Computed values

Q: What does GGA-PBEsol give for tetragonal Mg2Pt4Zn2B (I4/mmm)?
A: The calculated VBM–CBM gap is 0.00 eV.

Q: What does M11 give for hexagonal GeSiC2 (P-6m2) (under uniaxial strain of +1% in the [11-20] direction)?
A: The calculated VBM–CBM gap is 6.44 eV.

Task: estimate the HSE06 hybrid DFT result for tetragonal AgCuIn2S4 (I-42m).
Answer: calculated VBM–CBM gap 1.09 eV

Task: estimate the HISS+SOC result for monoclinic Ga2Al3As5 (Cm).
Answer: calculated VBM–CBM gap 2.22 eV